First-principles data

Task: estimate the PBE+D3(BJ) result for a neutral selenium-on-gallium antisite (Se_Ga) in ordered In0.5Ga0.5Se [P-6m2] (cell size N_atoms = 32).
Answer: average nearest-neighbor outward relaxation at the defect site 0.225 Å and displacement d_max of the most displaced host atom 0.958 Å

Q: What does GGA-PBEsol give for the neutral molybdenum vacancy (V_Mo) in W2MoN3 [R32] (24-atom supercell, referenced to the pure elements)?
A: The formation enthalpy is -1.43 eV.

Task: estimate the r2SCAN+rVV10 result for a sheet of In2SeS [Pm] (2 layers).
Answer: ionization potential 6.13 eV

Task: estimate the SCAN result for a neutral carbon interstitial (C_i) in ordered Hf0.75Ti0.25N [I4/mmm] (32-atom supercell, referenced to the pure elements) (remark: doubtful: it includes the strain energy of another functional's geometry).
Answer: formation enthalpy 3.95 eV

Q: What does DFT-LDA give for the Ga3Co(100) surface [P4_2/mnm] (film thickness 12.5 Å)?
A: The DOS within ~0.2 eV of EF is 0.550 states/eV per atom.

Task: estimate the GGA-PBEsol result for the RuO2(001) surface [P4_2/mnm] (film thickness 7.7 Å).
Answer: average distance from each atom to its closest neighbor 1.881 Å, film thickness measured between the outermost atomic centers 6.016 Å and smallest interatomic separation 1.828 Å

Task: estimate the PBE+SOC result for Li substituting for Au in NiCu2Au [P2/m] (25% Li).
Answer: DOS within ~0.4 eV of EF 0.587 states/eV per atom

Task: estimate the GGA-PBE result for the (001) surface of RhCo2 [Immm] (3.8 Å film).
Answer: theoretical Eg 0.00 eV